DFT results

ZnPd4Pt4 (No. 139) | vdW-DF2 (remark: doubtful: it includes the strain energy of another functional's geometry) | formation energy: -0.01 eV per atom
IrCsS2 (No. 194) | r2SCAN meta-GGA | formation energy: -0.83 eV per atom
La4GeP2Se (No. 2) | PET-MAD-S 1.6 (machine-learned potential) | formation energy: -1.73 eV per atom
Al2Nb3C (No. 213) | WC (remark: doubtful: it includes the strain energy of another functional's geometry) | formation energy: -0.51 eV per atom
B5P2AsSb2 (Imm2) | r2SCAN meta-GGA | formation energy: 0.03 eV per atom
Pb7S5Se2 (No. 2) | HSE06 hybrid DFT | formation energy: -0.58 eV per atom
Y2Se2Te (No. 71) | WC (remark: doubtful: it includes the strain energy of another functional's geometry) | formation energy: -1.74 eV per atom
SnZrTe4 (No. 74) | DFT-LDA (remark: doubtful: it includes the strain energy of another functional's geometry) | formation energy: -0.41 eV per atom
Ca3SiN3 (No. 148) | PET-OMAD-S (machine-learned potential) | formation energy: -1.22 eV per atom
FeCaBaN2 (No. 12) | HSE06 hybrid DFT (remark: not the ground state; doubtful: it includes the strain energy of another functional's geometry) | formation energy: -0.54 eV per atom
Ga6Al2N7P (P3m1) | DFT (PBEsol) | formation energy: -0.65 eV per atom
Zn2SrCs2S4 (No. 12) | MACE-MPA-0 (machine-learned potential) | formation energy: -1.25 eV per atom
Cs2NH5 (No. 8) | BLYP+D3(BJ) (remark: doubtful: it relaxed to a cell whose proportions differ from the given one's by over 8%) | formation energy: -0.46 eV per atom
Y2Mn2ReNiSi4 (I-4) | DFT (PBEsol) (remark: doubtful) | formation energy: -0.68 eV per atom
ZnRh4Hf5 (No. 123) | DFT (PBEsol) | formation energy: -0.70 eV per atom
Co8Si (No. 139) | SevenNet-0 (machine-learned potential) | formation energy: -0.12 eV per atom
ordered PbSn3Se2.5S1.5 (No. 8) | rev-vdW-DF2 | formation energy: -0.52 eV per atom
LiCsTeBr5Cl (No. 1) | SevenNet-l3i5+D3(BJ) (machine-learned potential) | formation energy: -1.22 eV per atom
ordered In0.6Al0.4Sb (No. 160) | HSE06 hybrid DFT | formation energy: -0.23 eV per atom
GaAl2Mn6B6 (No. 12) | DFT (PBEsol) | formation energy: -0.46 eV per atom
Sn3Nb2 (No. 64) | WC (remark: doubtful: it includes the strain energy of another functional's geometry) | formation energy: -0.14 eV per atom
ZrIrSb (P-42m) | DFT-LDA | formation energy: -0.69 eV per atom
ZrTeS4 (No. 12) | MS-B86bl (remark: doubtful: it includes the strain energy of another functional's geometry) | formation energy: -0.69 eV per atom
ordered Cs1.5Rb0.5TeCl4Br2 (No. 115) | r2SCAN+SOC | formation energy: -1.46 eV per atom